rhombohedral Sc$_{4}$S (space group R-3m), at 0.5 GPa by HSE → mean atomic volume 23 A^3/atom